1. SiTe<sub>2</sub> (silicon ditelluride) [I-42d], -1.6% strain applied along the [001] axis: DFT-LDA (remark: doubtful: it relaxed to a cell whose proportions differ from the given one's by over 8%) energy relative to the unstrained cell -0.051 meV/atom, uniaxial stress, positive in tension -0.028 GPa
2. Cd<sub>2</sub>MnI<sub>5</sub>Cl [Cm], +3% strain applied along the [100] axis: rVV10 magnetic moment 0.56 μB/atom
3. ZrScInAl [I4/mmm]: WC density of states within about 0.2 eV of the Fermi level 0.864 states/eV per atom
4. Ru3WO8 [Immm]: HSE12 volume 10.6 Å³/atom